Simulation summary

1. PtO2, sheet: PBEsol (remark: doubtful: two programs disagree under PBEsol) formation energy from the elements -0.52 eV atom⁻¹
2. MgAl4GeN6 [#8]: PBEsol formation energy from the elements -1.22 eV atom⁻¹
3. Ni8CN [#123]: MACE-MPA-0 (machine-learned potential) bulk modulus K 217 GPa
4. La-Mn-Li compound LaMn2Li3 [#191], uniaxially strained by +2.4% along [1-100]: PBE density of states within about 0.4 eV of the Fermi energy 0.776 states/eV per atom, maximum atom-resolved spin moment 3.579 Bohr magnetons
5. HfSiC2 [P3m1]: PBE calculated minimum vertical band gap 0.804 eV
6. Ca-Mg-Sn compound CaMgSn2 [#123], in the unit cell of CaZnSn2: LAK (remark: doubtful) mean Fermi speed 7.286 10⁵ m/s
7. LaFe3Si2 [P6/mmm], +1.2% biaxial strain in the (0001) plane: PBE average volume per atom 15.2 Å3/atom
8. Cu-In-Sn compound CuIn2Sn2 [#15], uniaxial ε_[010] = -4.5%, ε⊥ = 0: MACE-MPA-0 (machine-learned potential) E_strained − E_unstrained 10.33 meV per atom, σ_uniaxial (tensile > 0) -3.254 GPa